DFT results

| crystal | symmetry | case | method | result |
|---|---|---|---|---|
| GePbSe3 | No. 156 | (0001) plane strained biaxially by +1.5% | rVV10 | density of states within about 0.2 eV of the Fermi energy 0.470 states/eV per atom; strain energy per atom 1.808 meV/atom; mean in-plane normal stress in the tension-positive convention 0.762 GPa |
| B2NSb | No. 156 | - | DFT (LDA) | density of states within about 0.2 eV of the Fermi energy 0.246 states/eV per atom |